{"formula": "gaseous ZnCl(OH)", "case": "name: chloro(hydroxo)zinc", "xc": "binary-encounter-Bethe (BEB) theory on G0W0 levels//ωB97X-D3(BJ)", "remark": "not checked against measurements", "electron energy at the peak of the ionization cross section [eV]": 87}
{"formula": "periclase (MgO)", "case": "(Ti(Mg)–V(O)) defect complex, charge -1, spin 3/2, about C4v symmetry, nucleus: Ti with 5 O at 2.23 to 2.36 Å, part of the defect and with the most spin", "xc": "DD-PBE0 on HSE06 geometries", "remark": "transition-metal guests' couplings missed their lab check; much of the isotropic part may be the PAW potential's error; the orbital term is left out, and may be large", "isotropic ⁴⁷Ti hyperfine coupling a [MHz]": 20.5}
{"formula": "rhombohedral perovskite LaAlO3", "case": "V(La), total spin moment of 2 μB in the -1 charge state and 1 μB in the -2 charge state", "xc": "DD-r2SCAN", "remark": "from an extrapolated curve; such barriers missed their lab check, and real ones can be far lower", "classical capture barrier from the configuration-coordinate curves (hole capture at charge -2) [eV]": 0.00, "Marcus capture barrier (hole capture at charge -2) [eV]": 0.00}
{"formula": "monoclinic HfO2", "sg": "P2_1/c", "case": "(Sn(Hf)–H(i)) defect complex, total spin moment of 1 μB in the 0 charge state and 0 μB in the -1 charge state, with a metastable structure in the 0 charge state", "xc": "r2SCAN", "remark": "one charge is never the lowest (negative U); it has rearranged away from the named sites; such values missed their lab check", "relaxation energy (charge 0, from the geometry of charge -1) [eV]": 1.45, "Huang Rhys factor (charge 0, from the geometry of charge -1)": 44, "effective phonon energy (charge 0, along the 0/-1 configuration coordinate) [meV]": 28, "relaxation energy (charge -1, from the geometry of charge 0) [eV]": 1.79, "Huang Rhys factor (charge -1, from the geometry of charge 0)": 44, "effective phonon energy (charge -1, along the 0/-1 configuration coordinate) [meV]": 37}
{"formula": "one Si atom on free-standing graphene with a six-atom hole (one ring)", "xc": "r2SCAN+rVV10", "remark": "r2SCAN+rVV10 missed the one such barrier measured; the top is no saddle, but the path's highest minimum; only between two bound sites, not for getting free; leaving the opening costs more", "barrier to pass through the sheet from where it lands [eV]": 0.00}
{"formula": "hydroxylated bixbyite Y2O3(111) surface with a bridging OH density of 3.1 nm⁻²", "case": "reaction O-Y(MeCp)2* + H2O → O-Y(MeCp)(OH)* + MeCpH (co-reactant's ligand exchange; following O-H* + Y(MeCp)3 → O-Y(MeCp)2* + MeCpH; the grafted Y is bonded to one O and one OH of the surface), 1.94 nm² surface cell", "xc": "r2SCAN+rVV10", "Bader charge of the reacting Y atom at the transition state [e]": 2.14, "Bader charge of the reacting O atom at the transition state [e]": -1.33, "Bader charge of the reacting H atom at the transition state [e]": 0.39}
{"formula": "TaF* → Ta* + F* on Al-terminated Al3Ta(110) with 9.3 C/nm² precoverage", "case": "surface cell area 1.4 nm²", "xc": "harmonic transition-state theory on RPBE//rev-vdW-DF2", "remark": "the surface itself rearranges; the layer rearranges into a lower form than its reference; an adsorbed state may be short-lived; the layer has a lower arrangement that the search missed; the barrier may be too high, as the path starts above the reactants' lowest state; the saddle has no imaginary mode on a rigid slab; counts from the reactant's rearranged layer; the top may be too high, as its layer is in a higher form than the reactant's; the search may have missed a lower arrangement of the layer; may include a further rebuilding of the surface; the barrier may be too low, as DFT didn't follow the whole path", "log10 of the forward rate constant in s⁻¹ (200 °C)": -5.6, "log10 of the forward rate constant in s⁻¹ (300 °C)": -2.5, "log10 of the forward rate constant in s⁻¹ (400 °C)": -0.3}
{"formula": "TiI4/H-covered γ-TiAl(110) (Al-terminated, 8.8 H/nm²)", "case": "surface cell area 1.37 nm²", "xc": "rev-vdW-DF2", "net Bader charge on the adsorbate [e]": -1.53, "work function change on adsorption [eV]": 0.82, "highest harmonic wavenumber of the adsorbate [cm-1]": 187}
{"formula": "missing O atom with added Cl near the SiO2/Si3N4 interface", "case": "z = 0.2 Å into amorphous Si3N4, with z = 0 at interface 1", "xc": "HSE06", "remark": "one site in one model; the defect moves or rebonds away from this site; not checked against measurements", "passivation reaction energy (negative if exothermic) exchanging atoms with Cl2 molecules (Fermi level at mid-gap of amorphous Si3N4) [eV]": -0.61, "passivation reaction energy (negative if exothermic) from HCl, releasing 1/2 H2 (Fermi level at mid-gap of amorphous Si3N4) [eV]": 0.37}
{"formula": "the gas-phase ligand exchange Rh(hfac)(CO)2 + SiH2Cl2 → RhH(CO)2 + SiHCl2OC(CF3)(CHC(CF3)(O))", "case": "hfac: hexafluoroacetylacetonate", "xc": "ωB97X-D3(BJ)", "Rh-H distance (new bond in the first product) [Å]": 1.52, "Rh-H Mayer bond order (new bond in the first product)": 0.92, "Hirshfeld charge on the Rh in the first product [e]": 0.08, "Si-O distance (new bond in the second product) [Å]": 1.66, "Si-O Mayer bond order (new bond in the second product)": 1.12, "Hirshfeld charge on the Si in the second product [e]": 0.41}
{"formula": "the gas-phase dissociative electron attachment e⁻ + ScH(OiPr)2 → ScH(OiPr)⁻ + OiPr", "xc": "ωB97M-V//ωB97X-D3(BJ)", "remark": "not checked against measurements", "thermochemical threshold energy at 0 K [eV]": 4.45}
{"formula": "monoclinic Hf0.5Zr0.5O2, space group P21/c, with Al on 9.38% and V on 9.38% of cation sites", "case": "relaxed lattice parameters and positions (zero stress), one Hf13Zr13Al3V3O64 SQS, no configurational averaging", "xc": "HSE06 on r2SCAN+rVV10 geometries", "remark": "not checked against measurements", "energy relative to the polar Pca21 phase [meV per formula unit]": -69.6}